| crystal | case | functional | remark | cation interlayer relaxation Δd_7,8 vs. bulk (counted from the P+ surface) [%] |
|---|---|---|---|---|
| free-standing (101) slab of polar orthorhombic (Pca21) HfO2 with 8 cation layers | polar along c, peroxide formed by adding 1 O to each face of the 36 Å² cell | r2SCAN+rVV10 | not checked against measurements; it may have no barrier to the lower form; only metastable | -11.0 |
| free-standing (101) slab of polar orthorhombic (Pca21) ZrO2 with 8 cation layers | ε_biaxial = +3%, 1 OH⁻(ads) on P+ and 1 H⁺(ads) on P− per cell of area 39 Å², polar axis ∥ [001] | r2SCAN+rVV10 | not checked against measurements | -12.6 |
| free-standing (011) slab of polar orthorhombic (Pca21) Hf0.5Zr0.5O2 with 8 cation layers | P along c, Hf and Zr ordered on alternate planes, 3 NH substituted for as many O per 37 Å² on each face | r2SCAN+rVV10 | not checked against measurements; it may have no barrier to the lower form; only metastable | -11.2 |